First-principles data

We ran DFT-HSE06 on monoclinic AlNaSe$_{2}$(0 1 0) surface (C2/c) (t$_{film}$ = 13.2 Å) and found that its CBM depth below vacuum is 2.84 eV.
When orthorhombic Cd$_{2}$MgTe$_{3}$(1 1 0) surface (Cmc2$_{1}$) (t$_{film}$ = 9.0 Å) is calculated with DFT-r2SCAN, the CBM depth below vacuum is 3.42 eV.
We ran DFT-PBEsol on monoclinic Pb$_{4}$SSe$_{3}$(0 1 0) surface (C2/m) (t$_{film}$ = 8.6 Å) and found that its CBM depth below vacuum is 3.63 eV.
We ran DFT (LDA) on a free-standing 2D crystal of monoclinic MoWS$_{4}$ (Cm) (2 monolayers) (remark: doubtful) and found that its CBM depth below vacuum is 4.45 eV.
We ran DFT-PBEsol on monoclinic Al$_{2}$GaAsSb$_{2}$(0 1 0) surface (Cm) (t$_{film}$ = 6.4 Å) and found that its CBM depth below vacuum is 4.76 eV.
When trigonal Sr$_{2}$CN$_{2}$F$_{2}$(11-20) surface (P-3m1) (t$_{film}$ = 6.0 Å) is calculated with HISS, the CBM depth below vacuum is 0.91 eV.
We ran HISS on a free-standing 2D crystal of monoclinic SnGeS$_{2}$Se$_{2}$ (P2$_{1}$/m) (2 monolayers) and found that its CBM depth below vacuum is 5.32 eV.
When monoclinic In$_{5}$P$_{3}$As$_{2}$(1 0 0) surface (C2) (t$_{film}$ = 9.4 Å) is calculated with DFT-r2SCAN, the CBM depth below vacuum is 3.66 eV.